1. C6H28N6S6Pb2 (space group P-1): GGA-PBEsol incompressibility 13 GPa